DFT results

| Compound | Symmetry | Case | Functional | Remark | Result |
|---|---|---|---|---|---|
| SiCl₂(OAc) + Cl⁻ channel of DEA to gaseous SiCl₃(OAc) | - | - | r2SCAN-D4//ωB97X-D3(BJ) | not checked against measurements | thermochemical threshold energy at 0 K 1.05 eV |
| amorphous indium gallium zinc oxide with an atomic ratio of In:Ga:Zn = 4:1:1 | - | O atom (bonded to 3 In and 1 Zn at 2.06 to 2.20 Å), sample 3, generated by quenching, no defect introduced | LAK on r2SCAN geometries | such values missed their lab check; a learned potential made the glass | quadrupole coupling C_Q of ¹⁷O 2.79 MHz |
| reaction Ti(CH3NCH2)(N(CH3)2)Cl2* → Ti(N(CH3)2)Cl2* + CH3NCH2* on Al-terminated γ-TiAl(110) | - | - | harmonic transition-state theory on RPBE//rev-vdW-DF2 | - | log10 of the forward rate constant in s⁻¹ (200 °C) 8.4; log10 of the forward rate constant in s⁻¹ (300 °C) 9.4; log10 of the forward rate constant in s⁻¹ (400 °C) 10.1; log10 of the backward rate constant in s⁻¹ (300 °C, per site at unit coverages) 8.2 |
| single iridium adatom on suspended monolayer GaSe without defects | - | as adsorbed, periodic sheet model with 64 atoms | r2SCAN+rVV10 | - | highest filled level relative to the vacuum (on the atom's side) -4.64 eV; lowest empty level relative to the vacuum (on the atom's side) -3.91 eV |
| amorphous SiO₂ with a surface OH density of 4.1 nm⁻² | - | C atom (in a molecule with no bond to the surface; bonded to 3 H and C; one of 2 alike) of intact adsorbed Hf(MeCp)2Me(OMe), adsorbed at a surface density of 0.69 × 10¹⁴ per cm² | r2SCAN ΔSCF on r2SCAN+rVV10 geometries | its lab check passed, but had no case like this; one small patch, and a learned potential made the glass; the surface is metastable, as it has a lower form | core-level C 1s binding energy (from the vacuum level of the adsorbate-free surface, calibrated to one measured line) 290.43 eV |
| amorphous InGaZnO₄ | - | Zn atom (bonded to 4 O; 3.24 Å from the defect) at an O vacancy holding two H (charge 0; as two H on metals; the missing O was bonded to 2 In, 1 Ga and 1 Zn; nearest metals Ga at 2.1 Å, In at 2.2 Å, Zn at 2.3 Å, In at 2.5 Å and Zn at 3.2 Å) | HSE06 on r2SCAN geometries | such values missed their lab check; a learned potential made the glass; the sign means little, as η is near 1 | quadrupole coupling C_Q of ⁶⁷Zn -23.2 MHz |
| wurtzite AlN | P63mc | interstitial Fe, neutral, 2 unpaired electrons, 1e20 defects/cm³, averaged over directions | r2SCAN + T-matrix and Boltzmann transport | this method missed its lab check; leaves out scattering by the defect's spin or reorientation | lattice thermal conductivity at 200 K 206 W/(m K); lattice thermal conductivity at 400 K 111 W/(m K); lattice thermal conductivity at 600 K 79.2 W/(m K) |
| HI* + O* → OH* + I* on TaSi₂ (10-12), Si-terminated surface | - | - | rev-vdW-DF2 | the surface itself rearranges | I-H distance in the transition state (breaking bond) 1.77 Å; H-O distance in the transition state (forming bond) 1.44 Å; magnitude of the transition state's imaginary frequency (rigid slab) 302 cm-1; net Bader charge on the adsorbate in the transition state -1.38 e; zero-point correction to the forward barrier 0.00 eV |
| bixbyite In2O3 | Ia-3 | Mn on In's site, on the 24d site with 6 O neighbours at a mean 2.19 Å | DFT-r2SCAN | - | distance from the Mn atom to its nearest neighbour, O (charge +2) 1.85 Å; displacement of the Mn atom from the lattice site (charge +2) 0.03 Å; distance from the Mn atom to its nearest neighbour, O (charge +1) 1.93 Å; displacement of the Mn atom from the lattice site (charge +1) 0.04 Å; distance from the Mn atom to its nearest neighbour, O (charge 0) 1.93 Å; displacement of the Mn atom from the lattice site (charge 0) 0.09 Å |
| Cu₂Sb | P4/nmm, no. 129 | relaxed using the r2SCAN functional | DFT-HSE06 | - | ballistic conductance per area (across the (001) plane) 0.544 ×10¹⁵ S/m²; ballistic conductance per area (across the (100) plane) 0.686 ×10¹⁵ S/m²; ballistic conductance per area (across the (110) plane) 0.675 ×10¹⁵ S/m²; ballistic conductance per area (across the (101) plane) 0.639 ×10¹⁵ S/m²; ballistic conductance per area (across the (111) plane) 0.646 ×10¹⁵ S/m² |
| the gas-phase dissociation FeI2(CO)⁺ (rearranged) → FeI2⁺ + CO | - | - | ωB97M-V//ωB97X-D3(BJ) | not checked against measurements; spin-contaminated; a ground state's spin is unsure | dissociation energy at 0 K 1.11 eV |
| pristine α-Al₂O₃(0001) | - | C atom (bonded to H and 3 F) of intact adsorbed CHF3, adsorbed at a surface density of 0.73 × 10¹⁴ per cm² | HSE06 ΔSCF on r2SCAN+rVV10 geometries | not checked against measurements; less sure, as electrons probably drifted into a level that the hole pulls down | core-level C 1s binding-energy shift (relative to C bonded to H and 3 F in gaseous CHF3) -0.76 eV |